Compound; Symmetry; System; Method; Remark; Result
Zr2Co2Al; Immm; (010) surface, 13.0 Å film; r²SCAN; -; average DOS within approximately ±0.2 eV of the Fermi level 0.794 states/eV per atom
RbMg2Hg2As3; Pmmm; -; r²SCAN; -; V/N 26 Å^3/atom
WSnS4; Pmmn; sheet, 2 layers; rVV10; -; cleavage energy E_cl 0.5 J/m^2
Pd2InGa; P4/mmm; -; GGA-PBEsol; without LO-TO splitting; highest optical phonon frequency at Γ 179 cm⁻¹